InAlN2 in P3m1, No. 156 by G0W0 from r2SCAN -> bandgap calculated with G0W0 2.35 eV [measured: Al0.5In0.5N (alloy, wurtzite, P63mc): optical gap 2.56 eV (film, sputtered on sapphire, degenerate n-type 10^20-10^21 cm-3, Burstein-Moss shifted)]
NaBi5Ta4O18 in Cm, No. 8 by G0W0 from r2SCAN -> bandgap calculated with G0W0 4.52 eV
YAP (yttrium monoaluminate) by G0W0 from r2SCAN -> bandgap calculated with G0W0 8.37 eV
CaF2 in Fm-3m by G0W0 from r2SCAN -> bandgap calculated with G0W0 11.63 eV [measured: band gap 12.0 eV (approximate value)]